Simulation summary

We ran r²SCAN+rVV10 on I4/mmm TiAl3(112) on R-3c TeO3(01-12) (remark: this method failed a lab check: work of separation) and found that its ideal work of separation (W$_{sep}$) is 6.14 J m⁻². When a film of P-3m1 platinum disulfide (0001) on R-3m antimony telluride (0001) is calculated with r²SCAN+rVV10 with HSE06 band edges, the valence band offset E$_{v}$(PtS$_{2}$) − E$_{v}$(Sb$_{2}$Te$_{3}$) is -0.775 eV and the conduction band offset E$_{c}$(PtS$_{2}$) − E$_{c}$(Sb$_{2}$Te$_{3}$) is 0.214 eV. When AlAs/AlAs0.6875Sb0.3125 on In0.2Ga0.8As(001) is calculated with HSE06 + SOC, the conduction band offset E$_{c}$(AlAs$_{0.6875}$Sb$_{0.3125}$) − E$_{c}$(AlAs) is 0.0756 eV, the valence band offset E$_{v}$(AlAs) − E$_{v}$(AlAs$_{0.6875}$Sb$_{0.3125}$) is -0.495 eV, the theoretical E$_{g}$(AlAs) is 1.88 eV and the theoretical E$_{g}$(AlAs$_{0.6875}$Sb$_{0.3125}$) is 1.46 eV. We ran HSE06 + SOC on Hg0.0625Cd0.9375Se/Zn0.875Cd0.125Te on GaSb(110) and found that its conduction band offset E$_{c}$(Zn$_{0.875}$Cd$_{0.125}$Te) − E$_{c}$(Hg$_{0.0625}$Cd$_{0.9375}$Se) is 1.33 eV, its valence band offset E$_{v}$(Hg$_{0.0625}$Cd$_{0.9375}$Se) − E$_{v}$(Zn$_{0.875}$Cd$_{0.125}$Te) is -0.744 eV, its theoretical E$_{g}$(Hg$_{0.0625}$Cd$_{0.9375}$Se) is 1.26 eV and its theoretical E$_{g}$(Zn$_{0.875}$Cd$_{0.125}$Te) is 1.85 eV. We ran r²SCAN+rVV10 with HSE06 band edges on a film of P4$_{2}$/nmc hafnium oxide (001) on P6$_{3}$mc cadmium selenide (10-10) and found that its valence band offset E$_{v}$(HfO$_{2}$) − E$_{v}$(CdSe) is -2.51 eV and its conduction band offset E$_{c}$(HfO$_{2}$) − E$_{c}$(CdSe) is 2.34 eV. When O1 Sc4 Zr1 (No. 15) is calculated with r2SCAN, the rigidity modulus is 48 GPa and the elastic modulus (E) is 120 GPa. We ran r²SCAN+rVV10 on Fm-3m gold(111) on Fd-3m magnesium orthogermanate (111) and found that its shortest distance across the interface is 2.12 Å and its interface dipole is -0.461 eV. When Ge2 La1 Tc2 (No. 139) is calculated with r2SCAN (remark: the crystal is unstable), the exothermicity of the reaction with Mg(s) is 0.80 eV per Mg atom. When Fm-3m cobalt(111) on P6$_{3}$mc KSnAs(10-10) is calculated with r²SCAN+rVV10, the shortest distance across the interface is 2.31 Å and the interface dipole is 2.47 eV. When a film of P6$_{3}$/m silicon nitride (11-20) on F-43m copper(I) iodide (110) is calculated with r²SCAN+rVV10 with HSE06 band edges, the valence band offset E$_{v}$(Si$_{3}$N$_{4}$) − E$_{v}$(CuI) is -1.65 eV and the conduction band offset E$_{c}$(Si$_{3}$N$_{4}$) − E$_{c}$(CuI) is 1.59 eV. We ran r2SCAN on the (011) surface plane of Ca1 Cu6 Ge2 (No. 63) and found that its WF is 4.21 eV. We ran r²SCAN+rVV10 on P4$_{2}$/nmc hafnium oxide (001) on Pnnm iron diselenide (010) and found that its ideal work of separation (W$_{sep}$) is 0.948 J m⁻², its shortest distance across the interface is 2.13 Å and its interface dipole is 0.383 eV. When Fm-3m AgBr(100) on P4/nmm BaHfN2(001), fit 2 is calculated with r²SCAN+rVV10 with HSE06 band edges, the valence band offset E$_{v}$(AgBr) − E$_{v}$(BaHfN$_{2}$) is -1.63 eV and the conduction band offset E$_{c}$(AgBr) − E$_{c}$(BaHfN$_{2}$) is -1.83 eV. When P2$_{1}$/c lanthanum tantalate (100) on F-43m gallium arsenide (110) is calculated with r²SCAN+rVV10, the ideal work of separation (W$_{sep}$) is 0.804 J m⁻², the shortest distance across the interface is 2.01 Å and the interface dipole is -1.64 eV. We ran r²SCAN+rVV10 with HSE06 band edges on a film of Cmcm calcium sulfate (010) on I4/mmm strontium peroxide (001) and found that its valence band offset E$_{v}$(CaSO$_{4}$) − E$_{v}$(SrO$_{2}$) is -2.21 eV and its conduction band offset E$_{c}$(CaSO$_{4}$) − E$_{c}$(SrO$_{2}$) is 1.31 eV. When P63/mmc VP(10-10) on P63/mmc Ru(10-10) is calculated with r²SCAN+rVV10, the ideal work of separation (W$_{sep}$) is 4.30 J m⁻², the shortest distance across the interface is 2.21 Å and the contact potential difference Φ(VP) − Φ(Ru) is 0.0130 eV. When Fm-3m Al(111) on Pm-3m ThRh3(111) is calculated with r²SCAN+rVV10, the ideal work of separation (W$_{sep}$) is 3.66 J m⁻², the shortest distance across the interface is 2.35 Å and the contact potential difference Φ(Al) − Φ(ThRh$_{3}$) is 0.128 eV. We ran r2SCAN on C1 Pb1 Zr2 (No. 194) and found that its compression modulus is 125 GPa. We ran r²SCAN+rVV10 on Fm-3m hafnium nitride (100) on Pbcn dimolybdenum carbide (111) and found that its ideal work of separation (W$_{sep}$) is 3.51 J m⁻², its shortest distance across the interface is 2.12 Å and its contact potential difference Φ(HfN) − Φ(Mo$_{2}$C) is -1.93 eV. When Fm-3m aluminum(111) on P2/c indium tantalate (110) is calculated with r²SCAN+rVV10 (remark: this method failed a lab check: work of separation), the ideal work of separation (W$_{sep}$) is 1.42 J m⁻². When 1L antimonene in contact with HfSiS is calculated with r²SCAN+rVV10, the unrelaxed W$_{sep}$ is 0.299 J m⁻², the vertical distance between the monolayer and the surface is 3.13 Å, the contact work function is 4.72 eV and the shift of the vacuum level caused by the 2D overlayer is -0.0842 eV. We ran r²SCAN+rVV10 on the antimony(0001)/Li-terminated lithium aluminate (101) interface and found that its interface distance d$_{int}$ is 2.45 Å. We ran r²SCAN+rVV10 with HSE06 band edges on P63/mmc Ti2InN(0001) on F-43m BAs(110) (remark: this method failed a lab check: a barrier's change between two metals on one substrate) and found that its Schottky barrier Φ$_{n}$ is 1.12 eV and its Schottky barrier Φ$_{p}$ is 0.637 eV. We ran r²SCAN+rVV10 on the CuAu(101)/strontium molybdate (001) interface and found that its interface distance d$_{int}$ is 2.38 Å. When I4/mmm NbGa$_{3}$(101) on P3$_{1}$21 germanium dioxide (10-11) is calculated with r²SCAN+rVV10, the shortest distance across the interface is 1.90 Å. When Cmcm niobium monoboride (001) on Pm-3m Sr$_{3}$SnO(110), lattice match 3 is calculated with r²SCAN+rVV10, the ideal work of separation (W$_{sep}$) is 1.11 J m⁻², the shortest distance across the interface is 2.75 Å and the contact potential difference Φ(NbB) − Φ(Sr$_{3}$SnO) is 1.54 eV. When a film of Pm-3m Sr$_{3}$BiN(110) on C2/m arsenic telluride (001) is calculated with r²SCAN+rVV10 with HSE06 band edges, the valence band offset E$_{v}$(Sr$_{3}$BiN) − E$_{v}$(As$_{2}$Te$_{3}$) is 0.456 eV and the conduction band offset E$_{c}$(Sr$_{3}$BiN) − E$_{c}$(As$_{2}$Te$_{3}$) is 0.515 eV. We ran r²SCAN+rVV10 on Fd-3m YNi$_{2}$(110) on P2$_{1}$/m hafnium trisulfide (001) (remark: this method failed a lab check: work of separation) and found that its ideal work of separation (W$_{sep}$) is 2.98 J m⁻². We ran r²SCAN+rVV10 with HSE06 band edges on a film of Fm-3m magnesium oxide (100) on F-43m ScPtSb(100) and found that its valence band offset E$_{v}$(MgO) − E$_{v}$(ScPtSb) is -3.29 eV and its conduction band offset E$_{c}$(MgO) − E$_{c}$(ScPtSb) is 2.62 eV. We ran r²SCAN+rVV10 on Cmm2 V$_{2}$MoO$_{8}$(010) on P6$_{3}$/mmc indium monoselenide (0001) and found that its ideal work of separation (W$_{sep}$) is 0.311 J m⁻², its shortest distance across the interface is 3.24 Å and its interface dipole is 0.501 eV. We ran HSE06 on Sb10 Se3 (No. 166) and found that its theoretical electronic band gap is 0.00 eV. When P63/mmc Ta2GaC(0001) on I-42d CuGaS2(101) is calculated with r²SCAN+rVV10 (remark: this method failed a lab check: work of separation), the ideal work of separation (W$_{sep}$) is 2.84 J m⁻².